DFT results

TiSTe (space group P2/m)
functional: r2SCAN+rVV10
remark: doubtful: it includes the strain energy of another functional's geometry
E_f: -1.19 eV per atom

antiperovskite Ni3ZnC, B-for-C substitution, 1-in-8 replacement
functional: DFT (LDA)
density of states within about 0.4 eV of the Fermi energy: 0.692 states/eV per atom

Mg2CrCo3S8 (space group R-3m), Zn substituting for Co, 1 in 6
functional: DFT-HSE06
remark: not the ground state; doubtful
computed maximum gap around the Fermi energy: 1.357 eV

CrMo2Co5 (space group Cmmm)
functional: DFT-PBEsol
compression modulus: 284 GPa

SnGe3 (space group I-42d), neutral Sn vacancy, 32-atom cell
functional: DFT (LDA)
density of states within about 0.4 eV of the Fermi energy: 0.210 states/eV per atom

TiPd4Al3 (space group R-3m), (11-20) slab, thickness t = 6.5 Å
functional: DFT-PBEsol
surface formation energy: 1.48 J/m²

V2RhPt3 (space group Pmm2), (110) slab, thickness t = 8.7 Å
functional: WC
remark: doubtful: it includes the strain energy of another functional's geometry
surface formation energy: 2.47 J/m²

Co2NiAgAl4 (space group C2/m)
functional: DFT (LDA)
density of states within about 0.4 eV of the Fermi energy: 0.484 states/eV per atom